Simulation summary

| crystal | symmetry | case | method | remark | result | measured |
|---|---|---|---|---|---|---|
| strontium cobalt germanide (Sr₂CoGe) | R3m | uniaxial ε_[0001] = +2%, ε⊥ = 0 | r²SCAN | - | DOS near EF (about ±0.2 eV) 0.992 states/eV per atom; strain energy 1.572 meV per atom; σ (uniaxial, tension positive) 0.809 GPa | - |
| CoPt5Si3 | I-4m2 | - | HSE | - | DOS near EF (about ±0.2 eV) 0.130 states/eV per atom | - |
| sodium lithium tungsten fluoride (NaLi₂WF₆) | R3̄ | - | GGA-PBEsol | doubtful: the average over energy may be far from the value at the Fermi level itself, and can even change the other way | DOS near EF (about ±0.2 eV) 1.608 states/eV per atom | - |
| Ga₂NAs | R3m | under biaxial strain of +1.6% in the (0001) plane, other dimensions fixed | r²SCAN | - | DOS near EF (about ±0.2 eV) 0.111 states/eV per atom; strain energy 5.905 meV per atom; avg. in-plane stress (+ = tension) 3.423 GPa | - |
| Ti-Pd-Au compound Ti₄Pd₃Au | Pm | - | GGA-PBEsol | - | DOS near EF (about ±0.2 eV) 1.366 states/eV per atom; spin polarization ratio near the Fermi energy 13.72 %; maximum local spin moment 0.150 μ_B | - |
| Ca-Rh-Ga compound CaRh₃Ga₂ | P6/mmm | - | r²SCAN | - | DOS near EF (about ±0.2 eV) 0.483 states/eV per atom | - |
| L21 MnCo₂Ge | - | - | r²SCAN | - | DOS near EF (about ±0.2 eV) 0.322 states/eV per atom; Fermi velocity averaged over the Fermi surface 5.361 10⁵ m/s; spin polarization ratio near the Fermi energy 77.46 %; maximum local spin moment 3.254 μ_B | ordered moment = 3.6 μB (L21, for Mn) |
| Pt2ZnSi2 | C2/m | - | LDA | - | DOS near EF (about ±0.2 eV) 0.278 states/eV per atom; polycrystalline shear modulus in the Voigt-Reuss-Hill approximation 59.85 GPa; Hill-averaged Young's modulus 160.7 GPa; Voigt-Reuss-Hill Poisson ratio ν_VRH 0.342; aggregate compressional wave velocity VP 4.792 km s⁻¹; shear sound speed (polycrystalline) 2.347 km s⁻¹ | - |
| Nb2AlN | P63/mmc | -1.2% biaxial strain in the (10-10) plane | PBEsol+D3(BJ)-ATM | - | DOS near EF (about ±0.2 eV) 0.273 states/eV per atom | - |
| Zr-Zn-Al compound Zr₂Zn₃Al₃ | Pmmm | - | HSE | - | DOS near EF (about ±0.2 eV) 0.229 states/eV per atom | - |
| strontium titanium hafnium oxide (SrTi₂HfO₆) | P4/mmm | under 2 GPa | r2SCAN+rVV10 | - | DOS near EF (about ±0.2 eV) 0.461 states/eV per atom | - |
| hafnium tungsten selenide (HfWSe₄) | P2/m | (001) biaxial strain, ε = +2.25% | TASK | - | DOS near EF (about ±0.2 eV) 0.564 states/eV per atom | - |
| La-Ni-Mn-Ga compound La₂Ni₃MnGa₄ | P4̄m2 | - | r²SCAN | - | DOS near EF (about ±0.2 eV) 0.725 states/eV per atom; spin polarization ratio near the Fermi energy 10.42 %; polycrystalline shear modulus in the Voigt-Reuss-Hill approximation 26.18 GPa; Hill-averaged Young's modulus 71.93 GPa; c11 139.4 GPa; c12 55.95 GPa | - |
| Co-Cu compound CoCu₆ | C2/m | - | vdW-DF | - | DOS near EF (about ±0.2 eV) 0.558 states/eV per atom; spin polarization ratio near the Fermi energy -41.95 %; maximum local spin moment 1.367 μ_B | - |
| C15 HfW2 | Fd-3m | - | GGA-PBEsol | - | DOS near EF (about ±0.2 eV) 0.417 states/eV per atom; polycrystalline shear modulus in the Voigt-Reuss-Hill approximation 98.63 GPa; Hill-averaged Young's modulus 259.9 GPa; c11 351.2 GPa; c12 180.3 GPa; c44 108.6 GPa | - |
| hexagonal WC | P-6m2 | +0.75% biaxial strain in the (11-20) plane | HSE | - | DOS near EF (about ±0.2 eV) 0.085 states/eV per atom; strain energy 3.491 meV per atom; avg. in-plane stress (+ = tension) 7.247 GPa | - |